Calculated properties

When an O atom (bonded to 1 Ga and 2 Zn; 3.54 Å from the defect) at interstitial H (charge +1; as a hydroxyl; nearest metals Ga at 2.4 Å, Ga at 2.5 Å, Zn at 2.9 Å, Zn at 3.1 Å and Ga at 3.2 Å) in amorphous InGaZnO4 with a low mass density of 5.24 g cm⁻³ is calculated with r2SCAN (remark: not checked against measurements; a learned potential made the glass; without the cell's charged background, about 0.2 eV higher per unit of positive charge; with the core hole its sign may differ), the initial-state O 1s binding-energy shift (relative to its element's mean in the defect-free film) is -0.61 eV and the initial-state O 1s binding-energy shift (relative to the same atom without the defect) is 0.33 eV.